We ran RPBE + harmonic transition-state theory on rescaled rev-vdW-DF2 geometries and vibrations on inward diffusion of H at the stepped Mo(321) surface (the most weakly bound atom of an adsorbed layer of 14.4 H atoms/nm² (8 per cell), with the others left on the surface, from its most stable site up to 2.15 Å deep to that 2.15 to 4.3 Å deep, no tunneling) (remark: not checked against measurements) and found that its rate constant at 200 °C expressed as log₁₀(k/s⁻¹) is 8.2, its rate constant at 300 °C expressed as log₁₀(k/s⁻¹) is 9.1 and its rate constant at 400 °C expressed as log₁₀(k/s⁻¹) is 9.7.
We ran r2SCAN+rVV10//rev-vdW-DF2 on RuCl₄(a) + AlH₃(a) → AlH₃Cl(a) + RuCl₃(a) on a Ru(0001) surface (remark: this method puts whole depositions too far uphill) and found that its surface reaction energy ΔE, each adsorbate in its own cell is -0.34 eV.
We ran HSE06-D3(BJ)//r2SCAN+rVV10 with a CCSD(T) cluster correction on the etch step (*Si)2SiCl2 + HCl(g) → (*Si)SiCl3 + *SiH (HCl breaking the Si-Si back bond; once the site has reacted with 1 Cl2) on (2×1)-reconstructed Si(100) carrying one Cl on every dimer atom (1.18 nm^2 surface supercell) (remark: not checked against measurements; includes the strain of a crowded layer) and found that its E_ads of the reactant prior to reaction (more negative = stronger binding) is -0.17 eV and its reaction energy referenced to the separated reactants is -1.15 eV.
We ran r2SCAN on a Ga atom (bonded to 5 O; 3.62 Å from the defect) at an O vacancy (charge +2; the missing O was bonded to 1 In and 2 Ga; nearest metals In at 2.3 Å, Ga at 2.5 Å, Zn at 2.9 Å, Ga at 3.1 Å and Ga at 3.5 Å) in low-density amorphous InGaZnO₄ (5.53 g/cm³) (remark: not checked against measurements; a learned potential made the glass; without the cell's charged background, about 0.2 eV higher per unit of positive charge; with the core hole its sign may differ) and found that its initial-state ΔBE(Ga 1s) vs. the Ga mean in the defect-free film is 0.52 eV and its initial-state gallium 1s core-electron binding energy minus that of the same atom without the defect is 0.10 eV.
When a 5-layer stack of WSe2 in AbA BcB CbC AcA CaC stacking (site order: bottom to top, uppercase = anion) is calculated with rev-vdW-DF2 (remark: not checked against measurements), the in-plane lattice parameter a constrained to the monolayer value is 3.299 angstrom, the interlayer binding energy per interface is 22.79 meV Å⁻², the ΔV (top vacuum − bottom vacuum) is -0.1 mV and the vertical 2D polarization (up is positive) is -0.001 pC/m.
We ran r2SCAN with HSE06 band edges on Arᵢ in orthorhombic Ta₃N₅ (optimal growth conditions for doping, Ar at 0 eV on a chemical-potential scale where the pure element is 0) (remark: a lower state may be missing; not checked against measurements) and found that its formation energy at the VBM for charge state 0 is 3.69 eV and its defect formation energy with EF halfway between the VBM and CBM is 3.69 eV.
We ran optB88-vdW//r2SCAN+rVV10 on the reaction O-H* + Hf(MeCp)2Me(OMe) → O-Hf(MeCp)2(OMe)* + CH4 (Hf(MeCp)2Me(OMe) = methoxo(methyl)bis(methylcyclopentadienyl)hafnium) on amorphous SiO2 with 4.1 OH per nm² (1.45 nm² cell) (remark: not checked against measurements; one patch of a glass that a learned potential made; the reference surface relaxed to a lower form; the slab has a lower form) and found that its reaction energy including product desorption, relative to the separated reactants is -3.15 eV.
We ran r2SCAN+rVV10 on the etch step *Sr + *OH + HF(g) → *Sr-F + H2O(g) (HF turning OH into H2O, with its F going to Sr; once the site has reacted with 1 HF) on (001)-oriented tetragonal SrTiO₃ with a clean SrO-terminated surface (1.21 nm^2 surface supercell) (remark: the saddle covers only a later part of the step) and found that its r(Sr-F) at the TS, bond formed is 2.87 angstrom, its r(O-H) at the TS, bond formed is 1.00 angstrom, its F-H separation at the saddle point (bond broken in the reaction) is 1.59 angstrom, its O-Ti separation at the saddle point (bond broken in the reaction) is 4.53 angstrom, its r‡(O-Sr), shorter of two cleaved bonds is 2.67 angstrom and its O–Sr distance at the saddle point, longer of two bonds broken by the reaction is 4.37 angstrom.
We ran r2SCAN on an O atom (bonded to 3 In; 2.89 Å from the defect) at an O vacancy (charge 0; the missing O was bonded to 1 Ga and 2 Zn; nearest metals Ga at 1.6 Å, Zn at 1.7 Å, Zn at 1.8 Å, In at 3.0 Å and Ga at 3.4 Å) in amorphous mixed oxide of indium, gallium and zinc in the atomic proportions 5:1:3 (remark: such values missed their lab check; a learned potential made the glass) and found that its oxygen-17 quadrupolar coupling C_Q is 5.91 MHz and its EFG asymmetry parameter η is 0.51.
When the reaction Ru(tmm)(CO)2* + H2 → RuH(CO)2(tmm·H)* (and then RuC6H8O2 leaves to the gas) on AlN(0001), with NH2 on three in four of the top Al atoms and NH3 on the rest, carrying the product of Ru(tmm)(CO)3 → Ru(tmm)(CO)2* + CO (surface cell area 1.00 nm², p = 10 Pa) is calculated with transition-state theory on ωB97M-V//r2SCAN+rVV10 (remark: not checked against measurements; an upper limit; the polar slab has an unscreened field; the precursor's own reaction is doubtful; the saddle may be that of another motion), the common logarithm of the net per-site reaction rate in s⁻¹ at 150 °C, competition from other reactions ignored is -6.0, the common logarithm of the net per-site reaction rate in s⁻¹ at 250 °C, competition from other reactions ignored is -4.1, the common logarithm of the net per-site reaction rate in s⁻¹ at 350 °C, competition from other reactions ignored is -2.8 and the common logarithm of the net per-site reaction rate in s⁻¹ at 450 °C, competition from other reactions ignored is -1.9.
We ran r2SCAN on substitutional Si solute on the Ir site at a coherent (111) twin boundary in Ir (Fm-3m) (remark: not checked against measurements) and found that its ΔE_seg (site adjacent to the fault plane, nearest position, negative = segregation favored) is -0.093 eV and its segregation energy at the lowest-energy site near the fault (negative = bound) is -0.118 eV.
We ran r2SCAN+rVV10 on polar orthorhombic (Pca2_1) ZrO₂, Si on 3.12% of cation sites, uncompensated O vacancies on 1.56% of O sites (0 GPa, Zr₃₁SiO₆₃ quasirandom supercell, single configuration) and found that its effective coordination number of Si is 5.2, its mean Si bond length is 1.796 angstrom, its effective coordination number of Zr is 6.6, its mean Zr bond length is 2.142 angstrom, its effective coordination number of O is 3.3 and its mean O bond length is 2.119 angstrom.